DFT results

GdPtSi, (110) thin film, about 7 Å thick by HSEsol -> magnetic moment 2.45 μB/atom
DyHg (Pm$\bar{3}$m) by PBEsol -> magnetic moment 2.31 μB/atom
CoTi$_{2}$(1 0 1) surface (I4/mmm), 11.3 Å film by LDA -> magnetic moment 0.00 μB/atom
Fe$_{4}$Hf$_{5}$Mo(1 1 0) surface (P4/mmm), 8.8 Å film by r²SCAN+rVV10 -> magnetic moment 0.48 μB/atom